a-SiO2 terminated by OH at an areal density of 4.1 nm⁻², gain peak (mostly the symmetric C-H stretch of CH3 bonded to O) in the infrared difference spectrum (after less before, reacting groups only, field normal to the surface, 20 cm-1 line width) of the step O-H* + O-Hf(OMe)3* → (O)2Hf(OMe)2* + MeOH (earlier: Hf(OMe)4 monomer binds at O-H and loses OMe as MeOH), computational cell 1.5 nm² in area by r2SCAN+rVV10 (remark: such values missed their lab check in r2SCAN+rVV10; one small patch, and a learned potential made the glass; the product may have lower forms) → harmonic frequency 3001 1/cm